| Compound | Symmetry | System | Method | Remark | Result |
|---|---|---|---|---|---|
| Zn4Ir2Ca(101) surface | I4/mmm | 4.1 Å slab | HSE06 | doubtful: it includes the strain energy of another functional's geometry | specific surface energy 1.3 J/m^2 |
| ZnBeSi2P4 | I-4 | Cd_Zn defect, 1/5 substitution | r²SCAN | - | a 5.265 angstrom; lattice parameter c 10.37 angstrom; average of the 4 shortest interatomic distances from the doping site 2.485 angstrom; ΔV_atom/V_atom 1.244 % |
| ordered AlP0.5Sb0.5(010) surface | Pmc21 | 14.2 Å slab | r²SCAN | - | EA 4.0 eV |
| ordered Mg0.5Zn0.5O | - | (001)-cut slab, ~12 Å thick ({110} of the parent cubic lattice), outermost Zn replaced by Cu | LDA | doubtful | E_vac − EF 6.2 eV |
| A15 Mo3Si | - | In_Si defect, with 25% indium | r2SCAN+D3(BJ)-ATM | - | D(E) averaged from about 0.4 eV below to about 0.4 eV above EF 0.462 states/eV per atom |
| CuTiHf | P4/mmm | - | r²SCAN | - | atomic volume 17 Å^3/atom |
| Ba3SrAs | R-3m | K substituting for Ba, 1 in 21 | r²SCAN | - | D(E) averaged from about 0.4 eV below to about 0.4 eV above EF 1.005 states/eV per atom |
| GaMg3 | - | (111)-cut slab, ≈12 Å thick, Ga → In substitution at the outermost Ga sites | MVS | doubtful: the run may have ended in a false, metastable or unconverged electronic or spin state | E_vac − EF 3.8 eV |
| shcherbinaite (V2O5) | - | Zr_V defect, 1/8 substitution | r2SCAN+D3(BJ) | - | net spin magnetization integrated over the cell 1 Bohr magnetons; maximum site-projected spin moment 0.818 Bohr magnetons |
| CrBa2O3F(100) surface | P4/nmm | 3.9 Å slab | r2SCAN+rVV10 | - | maximum site-projected spin moment 2.389 Bohr magnetons |
| CrNi2 | I4/mmm | (001) surface, 16.0 Å film | r²SCAN | - | D(E) averaged from about 0.2 eV below to about 0.2 eV above EF 1.159 states/eV per atom |
| Ba2AgO3 | Immm | N substituting for O (next to 2 Ag), 1 in 15 | MACE-MPA-0 (machine-learned potential) | - | substitution energy E_sub 4.2 eV |
| Tl3OAt | P63/mmc | - | GGA-PBEsol | - | Debye temperature ΘD from the average sound velocity 126.1 K |
| SnRhY2(010) surface | P21/m | 5.8 Å slab | optB88-vdW | doubtful: it includes the strain energy of another functional's geometry | specific surface energy 1.3 J/m^2 |
| YScSe2 | P4/mmm | P substituting for Se (next to 2 Sc and 4 Y), 1 in 16 | GGA-PBEsol | - | substitution energy E_sub -0.2 eV |
| NiHf2GeSi(010) surface | C2/m | 7.7 Å slab | GGA-PBEsol | - | D(E) averaged from about 0.2 eV below to about 0.2 eV above EF 0.771 states/eV per atom |